Calculated properties

## Mo (space group Im-3m), randomly placed Ir atoms on Mo sites, 12.0 per 100 lattice sites
PBEsol results
typical Ir–Ir NN distance: 2.82 Å
typical nearest-neighbor distance from Ir to Mo: 2.66 Å
typical Mo–Mo NN distance: 2.64 Å